Calculated properties

monoclinic CdBH5 in C2/c | DFT (PBEsol) | hole mass (harmonic mean over directions) 0.803 m_e
trigonal Ti3Al2Cu in P-3m1 | MACE-MPA-0 (machine-learned potential) | elastic constant C11 186.9 GPa | elastic constant C12 82.10 GPa | elastic constant C13 47.21 GPa | elastic constant C33 235.8 GPa | elastic constant C44 19.90 GPa
cubic ScNi2Cd in Fm-3m, same cell size and shape as ScPd2Cd | TM | magnetic moment 0.00 μB/atom
tetragonal MnIr2Zn in P4/mmm | DFT (LDA) (remark: not the ground state) | density of states within about 0.2 eV of the Fermi level 0.852 states/eV per atom | mean Fermi velocity 3.997 10⁵ m/s | largest spin moment on one atom 0.000 μB
monoclinic LiBi4Nb3O14 in C2/c, +4.5% shear, axes [001] and [010] | hybrid DFT (HSE06) | mean distance to the nearest neighbour 1.974 Å | shortest distance from Nb to its first shell of neighbours 1.849 Å | longest distance from Nb to its first shell of neighbours 2.236 Å
monoclinic Fe2P2O7 in C2/m, -0.5% uniaxial strain parallel to [010] | TASK | largest spin moment on one atom 3.760 μB
Ca4SiGeO8 in Cmmm | SevenNet-0 (machine-learned potential) | volume 11.4 Å³/atom
orthorhombic CrRuP in Pnma | LMBJ | computed band gap 0.31 eV
Ba3CaRu2O9 in P-3m1 | OFR2 | computed band gap 0.00 eV
monoclinic RbCaVI2Cl4 in C2, FM state | B3LYP | magnetic moment 0.22 μB/atom
rhombohedral Li3MoO3Br3 in R3 | hybrid DFT (HSE06) | computed band gap 3.24 eV
cubic HfMnIrRh in F-43m | DFT (PBEsol) | volume 15.3 Å³/atom